Calculated properties

Cl-transfer step from adsorbed RuCl(CO)₂ to the Ru(0001) surface, RuCl(CO)₂* → Ru(CO)₂* + Cl*
functional: rev-vdW-DF2
remark: this method missed its lab check
activation energy (Ea) relative to the adsorbed reactant state: 0.07 eV

rhodium metal (Fm3̄m), free-standing (111) nanofilm (thickness 0.66 nm), thickness: 3 atomic layers, top-side adsorbate: ordered F at 8 atoms/nm², temperature: 300 K, transport direction: [12̄1]
functional: PBEsol on rescaled r2SCAN geometries
remark: not checked against measurements
Sharvin conductance per unit width: 13.9 G₀/nm
ballistic conductance per unit area: 1.65 ×10¹⁵ S/m²
ballistic conductance per unit area normalised by its bulk value: 0.710
conductivity relative to bulk at the same constant relaxation time: 0.494
ballistic conductance normalized to the clean-film value in the same crystallographic direction: 0.800

aminated monoclinic HfO2(001), with 3.8 bridging NH2 and 3.8 bridging OH per nm², after replacing 3.8 NH2 per nm² by Br, surface area of 1.05 nm² per cell
functional: r2SCAN+rVV10
remark: the starting surface has a lower form
mean Bader charge before modification of surface Hf bonded to 1 Br of the added atoms: 2.66 e
⟨q_Bader⟩ after modification, surface Hf coordinated by 1 added Br: 2.65 e
average initial length of the Hf–O back bonds left unbroken by the modification, for surface Hf atoms that bond to 1 added Br: 2.086 angstrom
mean bond distance from surface Hf carrying 1 added Br to its back-bonded O neighbors, intact bonds, after modification: 2.105 angstrom

InGaZnO₄ (amorphous), Zn atom (with a share of the trapped electrons; neighbours O at 1.96, 2.00 and 2.18 Å; nearest metal Zn at 2.55 Å; 4.4 Å from the defect) at an O vacancy holding one H (charge -1; as H on metal; the missing O was bonded to 1 In, 2 Ga and 1 Zn; nearest metals Ga at 1.8 Å, Ga at 2.1 Å, In at 2.3 Å, Zn at 2.4 Å and In at 3.7 Å)
functional: HSE06 on r2SCAN geometries
remark: such values missed their lab check; a learned potential made the glass; metals trap two of the electrons, and in HSE06 such forms are almost never as stable as charge +1
⁶⁷Zn C_Q: -19.8 MHz
electric field gradient asymmetry parameter: 0.67

α-cristobalite SiO2(101) with 4.9 single silanols per nm², surface O atom (bonded to H and Si, and to Al of the adsorbate; donating an H bond to O; 0.1 Å below the adsorbate-free surface's top heavy atom) beside the adsorbed product of the step O-AlMe2* + H → O-AlMe(CH2)* + H2 (earlier: AlMe3 monomer binds at O-H and loses Me as CH4), coverage 0.61 per nm²
functional: HSE06 ΔSCF on r2SCAN+rVV10 geometries
remark: its lab check passed, but had no case like this; the product may have lower forms
O 1s BE (vs. E_vac of the adsorbate-free surface, one-point calibration to experiment): 539.77 eV
O 1s core-level shift with respect to the substrate line: 1.82 eV

silicon, B interstitial, charge 0, spin 1/2, about Cs symmetry, nucleus: Si with 4 Si at 2.35 to 2.36 Å, 5.61 Å from the atom with the most spin, mean of 2 alike
functional: r2SCAN on HSE06 geometries
remark: this charge is never the stable one
spin-up minus spin-down electron count in the atom's Voronoi cell: 0.021 electrons

the reaction AlI2* → AlI* + I* on Mo(321)
functional: harmonic transition-state theory on RPBE//rev-vdW-DF2
remark: no saddle, as the path falls straight to the products
log10 kb (s⁻¹ per site, unit coverages) at 300 °C: -0.8

In on Se's site in free-standing monolayer 2H-MoSe2
functional: rev-vdW-DF2
stable charge state at midgap Fermi level: 0.00 e